DFT results

* gas-phase DEA reaction RuOCl3 + e⁻ → RuCl3 + O⁻: B2GP-PLYP-D3(BJ)//ωB97X-D3(BJ) (remark: not checked against measurements) 0 K thermochemical threshold energy 3.21 eV
* hydroxylated monoclinic ZrO2(-111), with 4.5 bridging OH per nm², carrying the product of Mo(CO)6 → Mo(CO)5* + CO, reaction Mo(CO)5* + H2 → Mo(CO)4(H2)* + CO, 1.33 nm² cell, gas at 10 Pa: transition-state theory on rev-vdW-DF2//r2SCAN+rVV10 (remark: not checked against measurements; the ligand could probably leave far faster unaided) log10 of the rate constant from the adsorbed state in s⁻¹ at 250 °C 2.7